DFT results

With r²SCAN shifted to the HSE06 gap, we obtain for InHfRuO$_{6}$ [P4$_{2}$nm, tetragonal] a theoretical excess of the optical onset over the energy gap of 0.23 eV, a photon energy at which the direct absorption coefficient reaches 10 μm⁻¹ of 2.92 eV, an α$_{direct}$ at λ = 589 nm of 0.00 per μm and a photovoltaic efficiency limit of a 0.5 μm film from direct optical transitions of 14.0 %.